Simulation summary

| formula | system | functional | remark | transition level above valence band of In0.5Ga0.5As (0/-1) [eV] | transition level above valence band of In0.5Ga0.5As (0/-2) [eV] |
|---|---|---|---|---|---|
| Cl-decorated dangling bond on an As atom bonded to two Ga and one In near the interface between Al₂O₃ and the In₀.₅Ga₀.₅As(110) substrate | 1.0-Å depth in In₀.₅Ga₀.₅As relative to interface 2, where the lower (110) face of In₀.₅Ga₀.₅As meets Al₂O₃ | HISS | one site in one model; one charge is only metastable; a lower structure may be missing; the passivant also bonds to other atoms; the passivant doesn't stay bonded at the defect; the defect moves or rebonds away from this site; a nearby site is lower; a lower state of another sort isn't counted; the same calculation in HSE06 missed its lab check | 1.14 | 1.12 |